Simulation summary

When HfTiSi₂(100) (Pmn2₁, no. 31) (t_film = 7.4 Å) is calculated with rSCAN, the mean density of states in a window of roughly ±0.2 eV centred on EF is 0.531 states/eV per atom. We ran GGA-PBEsol on a V_Te (q = 0) center (next to 2 Pd, 1 Pt and 1 Te) in PtPdTe₄ (P2₁/c, no. 14) (relative to the pure elements, supercell of 24 atoms) (remark: doubtful) and found that its energy of formation is 1.75 eV. When As substituting for Se in In4TeSeS2 (P3m1) (1 in 4) is calculated with PBE+D3 (remark: doubtful: it includes the strain energy of another functional's geometry), the substitution energy is 1.44 eV. When SrCa₃O₄ (C2/m, no. 12) is calculated with HSE06@PBE, the calculated smallest valence-to-conduction band gap at the same k-point is 5.662 eV. We ran rev-vdW-DF2 on W₂TeSe₃ (P3m1, no. 156) and found that its crystal density is 9.298 g/cm3, its mean NN distance is 2.581 Å, its a-axis length is 3.361 Å, its c lattice constant is 13.36 Å, its avg. distance from Te to its 3 NNs is 2.727 Å and its avg. distance from Se to its 3 NNs is 2.553 Å. When In substituting for Li in LiMg2Ga (Fm-3m) (1 in 8) is calculated with LDA (remark: doubtful: the k-mesh, or the interpolation on it, may be too coarse), the mean density of states in a window of roughly ±0.4 eV centred on EF is 0.252 states/eV per atom. We ran LDA on B substituting for C (site 4 of 4) in VSi3C4 (P3m1) (1 in 16) and found that its mean density of states in a window of roughly ±0.4 eV centred on EF is 0.307 states/eV per atom, its spin polarisation in the vicinity of the Fermi level is 3.45 %, its net spin magnetisation per cell is 0.550 μ_B and its maximum spin magnetic moment on a single atom is 0.175 μ_B. We ran PET-MAD-S 1.6 (machine-learned potential) on a K atom occupying a Rb lattice site in RbCu₄S₃ (P4/mmm) (substitution level 1/4) and found that its substitution energy is 0.02 eV.